DFT results

Compound	System	Functional	Remark	Result
amorphous GeSe	reaction Ge-Ge + H2S → Ge-SH + H-Ge of one molecule with one Ge-Ge bond, mean over 3 typical bonds	rev-vdW-DF2 on r2SCAN+rVV10 geometries	the same calculation in r2SCAN+rVV10 missed its lab check on reaction energies; a learned potential made the glass; many such bonds gave no path; at some sites the attacked bond doesn't fully break; at some sites it includes a lasting rearrangement of the glass	reaction energy relative to the gas-phase molecule and the pristine glass (negative = exothermic) 0.79 eV
dissociation of adsorbed CH3CO into adsorbed CH2CO and H on the Al/Ru-terminated RuAl(110) surface	-	r2SCAN+rVV10//rev-vdW-DF2	not checked against measurements; the slab's lower magnetic state isn't used	energy of reaction with all species adsorbed separately -0.04 eV
surface reaction Si3H8(a) → SiH3SiH2(a) + SiH3(a) on Si-terminated Mo3Si(110) with Br preadsorbed at 7.4 atoms nm⁻²	surface cell area 1.35 nm²	r2SCAN+rVV10//rev-vdW-DF2	not checked against measurements; it may split as it lands; the layer rearranges into a higher form than its reference, and a lower one may exist; an adsorbed state may be short-lived	energy of reaction with all species adsorbed separately 0.61 eV
the reaction HfCp2(NH)Cl* → HfCp2(NH)* + Cl* on Hf/N-terminated HfN(100)	-	rev-vdW-DF2	this method puts whole depositions too far uphill; an adsorbate's ring lies on the surface, and has nearly left its metal	energy of reaction with all species adsorbed separately -0.46 eV
OH-terminated α-cristobalite SiO2(101), 4.9 single SiOH/nm²	reaction O-H* + V(NEtMe)4 → O-V(NEtMe)3* + HNEtMe (first ligand exchange), 1.63 nm² surface cell	HSE06-D3(BJ)//r2SCAN+rVV10	not checked against measurements; other bonds change too	E(separated products) − E(separated reactants) -1.35 eV; reaction energy ΔE, separated reactants → adsorbed products (before desorption) -1.86 eV; energy needed to release the adsorbed product into the gas phase 0.50 eV
decomposition of adsorbed Ni(cyclo[CCHCHCHCH]) to an adsorbed nickel atom and adsorbed cyclo[CCHCHCHCH] on the aluminum-terminated (100) surface of NiAl	-	optB88-vdW//rev-vdW-DF2	this method puts whole depositions too far uphill	energy of reaction with all species adsorbed separately 0.04 eV
the reaction Ir(hfac)* + H* → Ir* + Hhfac* on Ir(100)	Hhfac: hexafluoroacetylacetone (enol), hfac: hexafluoroacetylacetonate	rev-vdW-DF2	this method puts whole depositions too far uphill	energy of reaction with all species adsorbed separately -0.02 eV
clean Cu(111)	reaction SiH3* → SiH2* + H* (further dissociation; following SiH4 → SiH3* + H*; the grafted Si is bonded to three Cu of the surface), 0.88 nm² surface cell	r2SCAN+rVV10	not checked against measurements	energy change of the reaction 0.13 eV; ΔE to the best-site product found -0.01 eV
reaction Rh(acac)* → Rh* + acac* on Rh(100)	acac: acetylacetonate	optB88-vdW//rev-vdW-DF2	this method puts whole depositions too far uphill	energy of reaction with all species adsorbed separately 0.07 eV
CC(O)CHC(CF2)O* dissociating to CCCHC(CF2)O* + O* on Al/Cu-terminated θ-CuAl2(101)	-	rev-vdW-DF2	not checked against measurements	energy of reaction with all species adsorbed separately -1.09 eV
reaction tmm* → CH2C(CH)CH2* + H* on Al-terminated Ni2Al3(10-11)	tmm: trimethylenemethane	r2SCAN+rVV10//rev-vdW-DF2	not checked against measurements	energy of reaction with all species adsorbed separately 0.34 eV
I-elimination step cyclo[CH(SiI)CHCHCHCH]* → cyclo[CH(Si)CHCHCHCH]* + I* on a Ti5Si3(0001) slab with Si/Ti termination	-	rev-vdW-DF2	not checked against measurements; the program warned about an electronic state	energy of reaction with all species adsorbed separately -1.12 eV
reaction Cu(hfac)2* → Cu(hfac)* + hfac* on Al/Cu-terminated η2-CuAl(001) (axes b < c < a)	hfac: hexafluoroacetylacetonate	optB88-vdW//rev-vdW-DF2	this method puts whole depositions too far uphill	energy of reaction with all species adsorbed separately -1.54 eV
TiO2 glass	reaction Ti-O + CH3OH → Ti-OCH3 + H-O of one molecule with one Ti-O bond, for cleavage of one 1.84 Å bond selected for a low transition-state energy, where the attacked Ti has 6 O neighbors and the departing O has 2 Ti neighbors, with an Ti–O–Ti angle of 101°	r2SCAN+rVV10	this method missed its lab check on reaction energies; a learned potential made the glass; other bonds change too; the search is unsure in glasses with a metal; includes a lasting rearrangement of the glass	reaction energy relative to the gas-phase molecule and the pristine glass (negative = exothermic) 0.01 eV
the reaction CF* → C* + F* on Ru(0001) precovered with 5.9 N per nm²	1.02 nm² cell	r2SCAN+rVV10//rev-vdW-DF2	not checked against measurements	energy of reaction with all species adsorbed separately 0.37 eV
elementary step Si(CH3)3(N(C(CH3)(NCH3))(CH3))(ads) → Me-amd(ads) + Si(CH3)3(ads) on the Co(0001) surface	Me-amd: N,N'-dimethylacetamidinate	optB88-vdW//rev-vdW-DF2	not checked against measurements	energy of reaction with all species adsorbed separately -0.54 eV